DFT-r2SCAN predicts that Cd3Na2Cl8 [No. 166] has a magnetic moment per atom of 0.00 μB per atom.
r2SCAN+rVV10 predicts that Sc5GeTe4 [No. 87] has a magnetic moment per atom of 0.00 μB per atom.